When orthorhombic Rb₃LuGe₃O₉ in C222₁ is calculated with r2SCAN meta-GGA, the static dielectric constant is 7.8.

We ran r2SCAN meta-GGA on Cs2YAcS4 in R-3m and found that its static dielectric constant is 12.1.

When cubic Mg₇Si₃O₁₃ in P4̄3n is calculated with r2SCAN+rVV10, the static dielectric constant is 5.6.

When monoclinic zirconium tetrachloride (ZrCl₄) in P2/c is calculated with r2SCAN+rVV10, the static dielectric constant is 5.9.

When trigonal sodium copper cadmium sulfide (NaCuCdS₂) in P3m1 is calculated with r2SCAN meta-GGA, the static dielectric constant is 10.7.

When monoclinic NaLi(NO₃)₂ in P2₁/c is calculated with r2SCAN meta-GGA, the static dielectric constant is 6.6.

We ran r2SCAN+rVV10 on monoclinic CdGa₂Te₂Cl₄ in P2/m and found that its static dielectric constant is 9.4.

We ran r2SCAN+rVV10 on orthorhombic GeS2 in Fdd2 and found that its static dielectric constant is 7.0.

When tetragonal lead lanthanum sulfide (PbLa₂S₄) in I4̄2d is calculated with r2SCAN+rVV10, the static dielectric constant is 43.7.

We ran r2SCAN meta-GGA on monoclinic BiSbF₆ in Pm and found that its static dielectric constant is 18.4.

When monoclinic strontium iridium tantalum oxide (Sr₂IrTaO₆) in P2₁/c is calculated with r2SCAN meta-GGA, the static dielectric constant is 19.1.

We ran r2SCAN+rVV10 on Mg2PbP2 in P-3m1 and found that its static dielectric constant is 46.9.